{"formula": "CaRuP", "sg": "P4/nmm", "xc": "PET-OMat-S (machine-learned potential)", "highest zone-centre vibration of the computed cell [cm⁻¹]": 369.3}
{"formula": "Y3FeNi2", "sg": "P4/mmm", "xc": "DFT (PBEsol)", "volume [Å³ per atom]": 18.2}
{"formula": "NaAu3HfTe4", "sg": "P-43m", "xc": "r2SCAN meta-GGA", "formation energy [eV per atom]": -0.51}
{"formula": "BiInSb₂S₆", "sg": "R3m", "xc": "SevenNet-l3i5+D3(BJ) (machine-learned potential)", "remark": "without LO-TO splitting", "highest zone-center phonon frequency [cm⁻¹]": 286}
{"formula": "Zr2RhAu", "sg": "P4/mmm", "xc": "DFT (PBEsol)", "formation energy [eV per atom]": -0.59}
{"formula": "Mg₂CuAlSe₄", "sg": "I-42m", "case": "-3% biaxial strain in the (100) plane", "xc": "r2SCAN+D4+SOC", "volume [Å³ per atom]": 23.1}
{"formula": "Zr₂ReRh", "sg": "P4/mmm", "case": "on the lattice of Zr2FeRh", "xc": "DFT-LDA", "remark": "doubtful", "mean Fermi velocity [10⁵ m/s]": 4.520}
{"formula": "ScRh₃B₂", "sg": "P6/mmm", "case": "on the lattice of YRh3B2", "xc": "WC", "density of states within about 0.2 eV of the Fermi level [states/eV per atom]": 0.419}
{"formula": "Ti₅Fe", "sg": "P4/mmm", "xc": "PET-OMat-S (machine-learned potential)", "formation energy [eV per atom]": -0.10}
{"formula": "SnO₂", "sg": "Pbca", "measured": "SnO2 (tetragonal, P42/mnm): formation enthalpy -580.7 kJ/mol (298 K)", "xc": "DFT-LDA", "remark": "doubtful: it includes the strain energy of another functional's geometry", "formation energy [eV per atom]": -1.96}
{"formula": "Hf2CSn MAX phase", "sg": "P63/mmc", "xc": "DFT (PBEsol)", "volume [Å³ per atom]": 17.0}
{"formula": "B₂PAs", "sg": "P-4m2", "case": "-1.5% biaxial strain in the (100) plane", "xc": "r2SCAN meta-GGA", "lowest optical phonon at the zone centre (negative if imaginary) [cm⁻¹]": 259.9}